Calculated properties

Task: estimate the HSE06 result for a H_i-F_O pair in α-Al2O3 [R-3c, #167] (charge -1, spin 1/2, about C1 symmetry, nucleus: Al with 1 H at 1.58 Å and 5 O at 1.88 to 2.15 Å, 3.6 Å from the atom with the most spin) (remark: this charge is never the stable one; the isotropic part lacks core polarization).
Answer: principal ²⁷Al hyperfine coupling of smallest magnitude 279 MHz, intermediate-magnitude principal component of A(²⁷Al) 280 MHz and largest-magnitude principal value of the ²⁷Al hyperfine tensor 308 MHz

Task: estimate the rev-vdW-DF2//r²SCAN+rVV10 result for the removal of one surface atom as CuF2(g) on initially bare Cu(110), after adsorbing 16.7 F per nm² (0.72 nm² cell) (remark: not checked against measurements; a rebuilt layer, which a real surface needn't reach; an upper bound).
Answer: E_removal (easiest site found, any ligands from the surface) 2.46 eV

Task: estimate the r2SCAN result for an In atom (bonded to 5 O at 2.08 to 2.23 Å) in amorphous In-Ga-Zn oxide (In:Ga:Zn = 5:1:3) (defect-free, quenched sample 1) (remark: such values missed their lab check, which had only other elements; a learned potential made the glass).
Answer: ¹¹⁵In quadrupolar coupling constant C_Q -157 MHz and electric-field-gradient (EFG) asymmetry η 0.52

Q: What does a collision-limit estimate on r²SCAN-D4//PBE0-D3(BJ) give for the gas-phase reaction SnMe3(nBu) → SnMe3 + nBu (remark: not checked against measurements)?
A: The log10 of an upper bound on the high-pressure rate constant in s⁻¹ at 200 °C is -7.5, the log10 of an upper bound on the high-pressure rate constant in s⁻¹ at 300 °C is -2.7 and the log10 of an upper bound on the high-pressure rate constant in s⁻¹ at 400 °C is 0.6.

Q: What does r²SCAN+rVV10 give for the reaction Si-C + H2O → Si-OH + H-C of one molecule with one Si-C bond in amorphous organosilica (SiCOH) with a quarter of its siloxane linkages replaced by Si-CH2-Si (represented by Si32C16O48H32) (representative scissile bond of 1.86 Å, attacked Si center bearing 2 O and 2 C, departing C bearing 2 H and 2 Si, angled 108°, 110° and 118° from that bond) (remark: this method missed its lab check on reaction energies; the glass is a bond-switching model)?
A: The ΔrG at 25 °C and gas partial pressures of 1 bar each is 0.19 eV, the ΔrG at 400 °C and gas partial pressures of 1 bar each is 0.78 eV and the ΔrG at 900 °C and gas partial pressures of 1 bar each is 1.53 eV.

Q: What does HSE06 on r²SCAN geometries give for a Ga atom (neighbours O at 1.83, 1.88, 1.94 and 2.08 Å; nearest metal Ga at 2.72 Å; 1.84 Å from the defect) at an O vacancy (charge +1; the missing O was bonded to 2 Ga and 1 Zn; nearest metals Ga at 1.6 Å, Ga at 1.8 Å, Zn at 2.5 Å, Ga at 3.0 Å and Zn at 3.3 Å) in amorphous gallium zinc oxide with an atomic Ga:Zn ratio of 1:1 (remark: not checked against measurements; a learned potential made the glass; this method's Ga and In couplings were 30 to 70% too small in two measured radicals; the isotropic part lacks core polarization; this form is never the stable one in HSE06)?
A: The isotropic component of the ⁶⁹Ga hyperfine coupling tensor is 398 MHz, the gallium-69 principal hyperfine value of least magnitude is 359 MHz, the principal ⁶⁹Ga hyperfine coupling constant of intermediate magnitude is 364 MHz and the principal ⁶⁹Ga hyperfine coupling constant of largest magnitude is 472 MHz.

Task: estimate the r²SCAN+rVV10 with HSE06 band edges result for Ce on B's site in h-BN [P63/mmc] (in the growth that favours it most, with chemical potentials relative to the elements of -1.67 eV for Ce and -0.91 eV for B) (remark: not converged with the cell's size; an unsure finite-size correction; not checked against measurements).
Answer: defect formation energy at the valence band maximum (q = -3) 21.24 eV

Task: estimate the rev-vdW-DF2 result for the elementary step AlH3* + * → AlH2* + H* on Ru(0001) (remark: this method missed its lab check).
Answer: activation energy (Ea) relative to the adsorbed reactant state 0.08 eV and energy of the activated complex relative to the reactant in the gas phase -3.62 eV

Task: estimate the harmonic transition-state theory on rev-vdW-DF2 result for CH3CHC* decomposition to CH2CHC* + H* over Mo/N-terminated β-Mo2N(001) (remark: this method missed its lab check on barriers).
Answer: log10 of the rate constant of the forward reaction in s⁻¹ at 200 °C 6.1, log10 of the rate constant of the forward reaction in s⁻¹ at 300 °C 7.3 and log10 of the rate constant of the forward reaction in s⁻¹ at 400 °C 8.1

Q: What does HSE06 on r²SCAN geometries give for an O atom (of a hydroxyl; neighbours Ga at 1.88 Å (which has 4 O), Zn at 2.27 Å (5 O); H at 0.983 Å; 0.98 Å from the defect) at interstitial H (charge -1; as a hydroxyl; nearest metals Zn at 2.2 Å, Ga at 2.4 Å, Ga at 2.6 Å, In at 2.7 Å and Ga at 3.1 Å) in non-crystalline InGaZnO4 (remark: such values missed their lab check; a learned potential made the glass; the structure isn't a minimum in HSE06; metals trap two of the electrons, and in HSE06 such forms are almost never as stable as charge +1; includes a lasting rearrangement of the glass)?
A: The ¹⁷O quadrupole coupling constant (C_Q) is 5.70 MHz and the electric-field-gradient (EFG) asymmetry η is 0.77.

Task: estimate the TASK on r²SCAN geometries result for Ge-doped GaN (P63mc, 2.78% of N sites substituted, 1.2×10²¹ cm⁻³) (periodically repeated neutral dopants, lattice constants fixed at the undoped r2SCAN values, no SOC) (remark: not checked against measurements; one dopant per cell can't show mixed charge states).
Answer: free-carrier-to-dopant ratio n_free/N_dop (carriers in host bands) 0.00

Q: What does r²SCAN on HSE06 geometries give for Mn_Hf in monoclinic HfO2 (charge -2, spin 5/2, about C1 symmetry, nucleus: Mn with 7 O at 2.09 to 2.44 Å, part of the defect and with the most spin)?
A: The local spin population from Voronoi analysis is 4.612 electrons.

Q: What does r²SCAN+rVV10 give for polar orthorhombic (Pca21) Hf0.5Zr0.5O2 with Ti on 6.25% of the cation sites ((001) film at 0% biaxial strain, one quasi-random Hf15Zr15Ti2O64 cell)?
A: The ECN of Ti is 5.9, the average first-shell bond length of Ti is 2.014 Å, the ECN of Hf is 6.8, the average first-shell bond length of Hf is 2.130 Å, the ECN of Zr is 6.7 and the average first-shell bond length of Zr is 2.143 Å.

Q: What does rev-vdW-DF2//r²SCAN+rVV10 give for the reaction Si-H* + MoCl5 → Si-Cl* + MoHCl4 on α-cristobalite SiO2(101) surface with 4.9 Si-H groups per nm² (lateral cell area: 1.63 nm²) (remark: r2SCAN+rVV10 missed its lab check on barriers)?
A: The surface reaction barrier starting from the adsorbed state is 0.85 eV and the transition-state level, with the zero of energy at the separated reactants is 0.44 eV.

Task: estimate the PBE0-D3(BJ)//ωB97X-D3(BJ) result for the gas-phase dissociative ionization e⁻ + RuCpEt(CO)2 → RuCpEt(CO)⁺ + CO + 2 e⁻ (remark: not checked against measurements).
Answer: reaction threshold energy from thermochemistry at 0 K 8.68 eV

Task: estimate the r²SCAN+rVV10 result for NH2 on the Si(100)-(2×1):Cl surface, one Cl on every dimer atom (adsorbed without dissociation, 0.85/nm²) (remark: not checked against measurements; at best metastable, as a reacted form is lower in r2SCAN+rVV10; a bond of the surface opens).
Answer: adsorbate binding energy Eb (more negative = stronger binding) -1.74 eV